1. Cs2NaNbOF5 (I4mm): SevenNet-0 (machine-learned potential) shear modulus (Hill average) 16.62 GPa, Young's modulus (Hill average) 43.44 GPa, elastic constant C11 59.49 GPa, elastic constant C12 23.00 GPa, elastic constant C13 28.23 GPa, elastic constant C33 59.07 GPa
2. Ta5NbMo6 (Immm), -3% biaxial strain in the (100) plane: PBEsol density of states within about 0.4 eV of the Fermi level 0.655 states/eV per atom, energy relative to the unstrained cell 36.45 meV/atom, mean in-plane stress, positive in tension -12.49 GPa
3. CsK2AsO4 (I-42m), -0.5% uniaxial strain along [110]: PBEsol volume 20.0 Å³/atom
4. Ba3Zn6Al3SiGe2 (C2, No. 5): PBEsol energy of formation -0.34 eV/atom
5. C22H14N2O2S (C2/c, No. 15), under biaxial strain of -0.8% in the (100) plane: r²SCAN+D3(BJ) longest distance from O to its first shell of neighbours 1.434 Å, strain normal to the (100) plane 0.552 %
6. Sc8Pt4Cu2ZnCd (P2/m, No. 10), under biaxial strain of -1.6% in the (001) plane: HSE06 volume 17.8 Å³/atom
7. epsilon-TaN (P-62m, No. 189), +1.2% shear, axes [1-100] and [11-20]: PBEsol calculated band gap 0.00 eV; vs lab value: unstrained TaN (ε, hexagonal, P-62m): band gap = 0 eV (a metal, no gap)
8. TiWMn (I4mm), +1% biaxial strain in the (110) plane: r2SCAN volume 14.3 Å³/atom
9. KNaTa2O6 (Amm2): LDA (remark: doubtful) mean electron mass 0.39 m_e
10. C18Br6 (Fdd2, No. 43), under 1.5 GPa: rVV10 lowest optical phonon at the zone centre (negative if imaginary) 18.71 cm⁻¹
11. KSbF6 (R-3, No. 148): r2SCAN elastic constant C33 42.44 GPa, elastic constant C44 9.14 GPa, Poisson's ratio (Hill average) 0.262, longitudinal speed of sound in a polycrystal 3.191 km/s, transverse speed of sound in a polycrystal 1.811 km/s, elastic Debye temperature 245.1 K
12. BAsH5Br (Cmc2_1, No. 36): HSE06+D3 (remark: doubtful: two programs disagree under rev-vdW-DF2) mean electron mass 0.96 m_e
13. Cu2CdSiS2Se2 (C2, No. 5): PBEsol mean electron mass 0.11 m_e
14. Ba2PbUO6 (Fm-3m, No. 225): PBEsol hole mass (harmonic mean over directions) 1.988 m_e
15. Mn5Te4 (I4/m): PBEsol+DMFT calculated band gap 0.00 eV
16. B2 RhIn, under biaxial strain of -1.5% in the (001) plane: PET-OMAD-S (machine-learned potential) mean in-plane stress, positive in tension 0.772 GPa